DFT results

| compound | symmetry | system | theory | remark | result | observed |
|---|---|---|---|---|---|---|
| CdAuNi2 | P4/mmm | ε = +1% along [100], all other strain components zero | r2SCAN meta-GGA | - | nearest-neighbor distance averaged over all atoms 2.663 Å; shortest bond length from Ni to its first coordination sphere 2.663 Å; first-shell Ni bond distance (max.) 2.888 Å | - |
| RbMgAgTe2 | I-4m2 | - | PET-OMAD-S+D3(BJ) (machine-learned potential) | without LO-TO splitting | highest phonon wavenumber at q = 0 (without LO–TO splitting) 266 cm⁻¹ | - |
| Bi2Mg4AsPO12 | Amm2 | 1.5 GPa | r2SCAN meta-GGA | - | ΔV/V_0 -1.595 % | - |
| TiTe2 | Cm | - | rVV10 | - | cell parameter a 6.591 Å; cell length b 3.806 Å; c-axis length 7.152 Å; crystallographic density D_x 5.894 g cm⁻³; nearest-neighbor distance averaged over all atoms 2.822 Å; mean interatomic distance between tellurium and its 3 nearest neighbouring atoms 2.824 Å | TiTe2 (hexagonal, P-3m1): density = 6.34 g/cm³ |
| MgLiCsS2 | I-4m2 | - | PET-OMAD-S (machine-learned potential) | - | atomic volume 23.9 Å³/atom | - |
| AlNbZrC | P63mc | - | DFT (PBEsol) | - | lowest Γ-point phonon frequency excluding acoustic modes (imaginary reported as negative) 76.55 cm⁻¹; phonon-limited basal-plane resistivity at room temperature 19.34 uOhm cm; 300 K lattice-scattering resistivity along c 20.31 uOhm cm; electron-phonon coupling parameter 0.205; electron mean free path (EMFP) at room temperature 11.54 nm | - |
| La2RuAgC | P4/mmm | - | HISS | - | density of states within about 0.2 eV of the Fermi energy 0.394 states/eV per atom | - |
| Hf5Si | R32 | - | HSE06 hybrid DFT | - | computed band gap E_g 0.00 eV | - |